DFT results

HSE06 run on Ba2LaNbO6 [C2/m] finished: computed bandgap = 4.58 eV
M05 run on SiGe [P-3m1] finished: computed bandgap = 1.68 eV [measured: Si0.5Ge0.5 (alloy, amorphous): optical gap = 1.43 eV (film, hydrogenated a-Si,Ge:H, about 50 at.% Ge, magnetron sputtered, Tauc plot)]
HSE06 run on Hf2NbSi [P4/mmm], on the lattice of Hf2NbGa finished: computed bandgap = 0.00 eV
HSE06+D3(BJ) run on Hf2SnPtSe8 [P2/m], +1.2% uniaxial strain along [100] finished: computed bandgap = 0.00 eV